DFT results

Crystal & System & Method & Remark & In 1s BE shift (initial state only) vs. mean In BE of the defect-free film [eV] & Change in the atom's initial-state In 1s binding energy on introducing the defect [eV] \\
\hline
InGaZnO4 in the amorphous phase & In atom (bonded to 5 O; to 6 O without the defect; 2.58 Å from the defect) at an O vacancy (charge +2; the missing O was bonded to 3 In and 1 Zn; nearest metals In at 2.2 Å, Zn at 2.3 Å, In at 2.4 Å, In at 2.6 Å and Ga at 3.1 Å) & DFT-r2SCAN & not checked against measurements; a learned potential made the glass; without the cell's charged background, about 0.2 eV higher per unit of positive charge; with the core hole its sign may differ & 0.26 & 0.49 \\
amorphous mixed oxide of indium, gallium and zinc in the atomic proportions 4:2:3 & In atom (bonded to 5 O; 3.28 Å from the defect) at an O vacancy (charge +2; the missing O was bonded to 4 In; nearest metals In at 2.3 Å, In at 2.3 Å, In at 2.6 Å, In at 2.6 Å and In at 3.3 Å) & DFT-r2SCAN & not checked against measurements; a learned potential made the glass; without the cell's charged background, about 0.2 eV higher per unit of positive charge; with the core hole its sign may differ & 0.08 & 0.17 \\
amorphous InGaO_x (In/Ga = 2/1) & In atom (bonded to 6 O; 3.95 Å from the defect) at an O vacancy holding one H (charge -1; as H on metal; the missing O was bonded to 2 In and 1 Ga; nearest metals In at 1.4 Å, In at 1.9 Å, Ga at 2.2 Å, In at 3.4 Å and In at 3.4 Å) & DFT-r2SCAN & not checked against measurements; a learned potential made the glass; metals trap two of the electrons, and in HSE06 such forms are almost never as stable as charge +1; without the cell's charged background, about 0.2 eV higher per unit of positive charge; with the core hole its sign may differ & -0.43 & -0.04 \\
amorphous In-Ga-Zn oxide (In:Ga:Zn = 1:3:6) & In atom (bonded to 5 O; 3.62 Å from the defect) at an O vacancy holding one H (charge +1; as H on metal; the missing O was bonded to 2 In, 1 Ga and 1 Zn; nearest metals In at 1.8 Å, Zn at 2.2 Å, Ga at 2.2 Å, In at 2.5 Å and Zn at 3.4 Å) & DFT-r2SCAN & not checked against measurements; a learned potential made the glass; includes a lasting rearrangement of the glass; without the cell's charged background, about 0.2 eV higher per unit of positive charge; with the core hole its sign may differ & -0.28 & -0.23 \\
amorphous mixed oxide of indium, gallium and zinc in the atomic proportions 2:1:1 & In atom (bonded to 5 O; 3.81 Å from the defect) at an O vacancy holding one H (charge +1; as H on metal; the missing O was bonded to 1 Ga and 2 Zn; nearest metals Ga at 1.9 Å, Zn at 2.0 Å, Zn at 2.8 Å, Zn at 3.0 Å and Zn at 3.3 Å) & DFT-r2SCAN & not checked against measurements; a learned potential made the glass; without the cell's charged background, about 0.2 eV higher per unit of positive charge; with the core hole its sign may differ & 0.02 & 0.07 \\
amorphous mixed oxide of indium, gallium and zinc in the atomic proportions 10:1:1 & In atom (bonded to 5 O; 3.73 Å from the defect) at an O vacancy holding one H (charge -1; as H on metal; the missing O was bonded to 4 In; nearest metals In at 1.7 Å, In at 1.9 Å, In at 2.2 Å, In at 3.1 Å and In at 3.7 Å) & DFT-r2SCAN & not checked against measurements; a learned potential made the glass; it may ionize in a larger cell; metals trap two of the electrons, and in HSE06 such forms are almost never as stable as charge +1; without the cell's charged background, about 0.2 eV higher per unit of positive charge; with the core hole its sign may differ & -0.08 & -0.01 \\
amorphous InGaO_x (In/Ga = 1/2) & In atom (bonded to 5 O; 3.56 Å from the defect) at an O vacancy holding two H (charge 0; as two H on metals; the missing O was bonded to 4 Ga; nearest metals Ga at 1.6 Å, Ga at 2.1 Å, Ga at 2.3 Å, Ga at 2.3 Å and Ga at 3.2 Å) & DFT-r2SCAN & not checked against measurements; a learned potential made the glass; with the core hole its sign may differ & -0.10 & -0.06 \\
amorphous InZnO_x (In/Zn = 1/3) & In atom (bonded to 5 O; to 6 O without the defect; 2.53 Å from the defect) at an O vacancy holding one H (charge +1; as H on metal; the missing O was bonded to 2 In and 2 Zn; nearest metals In at 2.1 Å, Zn at 2.2 Å, In at 2.5 Å, Zn at 2.7 Å and Zn at 2.7 Å) & DFT-r2SCAN & not checked against measurements; a learned potential made the glass; without the cell's charged background, about 0.2 eV higher per unit of positive charge; with the core hole its sign may differ & 0.23 & 0.36 \\